DFT results

1. Ti6Ga2C (P4/mmm): DFT (PBEsol) bulk modulus 143 GPa
2. Sr₂O₂F₂ (C2/m): hybrid DFT (HSE06) formation energy -2.99 eV atom⁻¹
3. PtLaGe (I4₁md), (105) surface plane: DFT (r2SCAN) surface energy 1.19 J m⁻²
4. Cu₂CaO₃ (Pmmn): DFT (r2SCAN) formation energy -1.57 eV atom⁻¹
5. CoPSe (Pbca): hybrid DFT (HSE06) calculated minimum direct energy gap 1.78 eV
6. Al₂InP₃ (Cc), face: (3 3 -1): r2SCAN+rVV10, with faces that a learned potential relaxed and DFT didn't E_f (5 nm NP, from slabs relaxed by MLIP, not DFT) -0.407 eV atom⁻¹
7. Lu₂O₄ (C2/m): G0W0 with the Bethe-Salpeter equation (from r2SCAN) (remark: estimated for the indirect exciton, with the direct one at 4.99 eV) calculated optical band gap (G0W0-BSE) 4.89 eV
8. Sc8Ti9WB36 (R-3m), (01-12) surface: DFT (PBEsol) work function 4.13 eV
9. VSc₂₃Y₈O₄₈ (P2): hybrid DFT (HSE06) calculated bandgap 3.67 eV
10. In₃Co₆Fe (P2₁/m), (010) surface plane: DFT (r2SCAN) surface energy 1.39 J m⁻²
11. Cr₂TeO₆ (P4₂/mnm), start: r²SCAN: G0W0@r2SCAN r2SCAN+G0W0 band gap 2.99 eV, G0W0/r2SCAN lowest spin-allowed direct bandgap 2.99 eV, spin splitting of the conduction band edge (r2SCAN+G0W0) 0.00 eV, energy separation between the spin-up and spin-down valence band maxima in single-shot GW starting from r2SCAN 0.00 eV
12. chalcopyrite AlCuS₂: DFT (r2SCAN) calculated density 3.50 g cm⁻³, decomposition energy (negative if stable) -62 meV per atom, cohesion energy 4.32 eV atom⁻¹ [lab value: density = 3.47 g/cm³ (chalcopyrite)]
13. Mn5Si3-type Zr₅Si₃, (112̄2) surface plane: DFT (r2SCAN) surface energy 1.91 J m⁻²
14. Sb4O(NO3)(PO4)3 (Cm): hybrid DFT (HSE06) calculated bandgap 3.93 eV
15. ordered K₂SiTe₀.₁₂₅Se₀.₈₇₅S₂ (Cm): r2SCAN+rVV10 calculated density 2.50 g cm⁻³, decomposition energy (negative if stable) 7 meV per atom, cohesion energy 3.81 eV atom⁻¹
16. IrAsTe (P2₁3), (100) surface plane: r2SCAN+rVV10 surface energy 1.41 J m⁻²
17. Bi₂Tl₃K₃ (Cmcm): r2SCAN+rVV10 magnetic moment per atom 0.00 μ_B/atom
18. InCu₆Ge (Pmm2): DFT (PBEsol) cell volume per atom 12.9 Å³/atom
19. BiPbAgTe₃ (P3m1): r2SCAN+rVV10 cell volume per atom 30.8 Å³/atom
20. spinel Ga₂MgO₄ (Fd3̄m), (310) surface plane: DFT (r2SCAN) surface energy 1.60 J m⁻²
21. SnAg₂BaTe₄ (I222), (011) surface plane: DFT (r2SCAN) (remark: perhaps lowered by a distortion) surface energy 0.30 J m⁻²
22. NaCl-type MnN: DFT (r2SCAN) cell volume per atom 9.2 Å³/atom
23. Ca₄CN₄ (Pnma): r2SCAN+rVV10 formation energy -1.06 eV atom⁻¹
24. GaLa₂P (Cmcm): DFT (r2SCAN) bulk modulus 62 GPa